crystal & space group & system & functional & remark & surface energy [J m⁻²] \\
\hline
In5Sn2 & C2/m & (001) surface, 22.1 Å film & MS-B86bl & doubtful: it includes the strain energy of another functional's geometry & 0.40 \\
(001) Rh$_2$In$_5$ surface & C2/m, monoclinic & 14.3-Å-thick slab & PET-OMat-S (machine-learned potential) & - & 0.76 \\